formula, functional, remark, result
Ir(001) on rhombohedral MoB2-structured MoB2(01−12), r2SCAN+rVV10, -, work of separation 5.15 J/m²; work of adhesion (at most twice the metal's surface energy) 5.15 J/m²; contact angle 63 degrees; spacing 1.73 Å
film of cubic Ir(100) on hexagonal ZnO(11-20), r2SCAN+rVV10, -, shortest distance across 2.15 Å; interface dipole 1.00 eV
amorphous La0.9Sc0.1O1.5 on Ga2AsP, r2SCAN with hybrid band edges, a learned potential made the glass; this method failed its lab check, electron barrier 1.452 eV; hole barrier 1.725 eV
TiAl2 deposited on c-BN(001), r²SCAN, -, interface energy 2.43 J/m²